Calculated properties

Calculations on the reaction O-AlEt2* + O3 → O-AlEt(CH2CH2-OOOH)* (oxidant's insertion; following O-H* + AlEt3 → O-AlEt2* + C2H6; the grafted Al is bonded to one O and one OH of the surface) on OH-terminated α-cristobalite SiO2(101), 4.9 single SiOH/nm² (lateral cell area of 1.63 nm²) with ωB97M-V//r2SCAN+rVV10 (remark: not checked against measurements; a higher saddle may lie on the way; a lower path may exist; a spin crossing wasn't calculated; a structure isn't fully relaxed; an electron probably moves on adsorption; its electronic state is in doubt; one determinant describes ozone poorly; the surface has already gained unpaired spins) yield a ΔE‡ (from the adsorbed state) of 1.11 eV.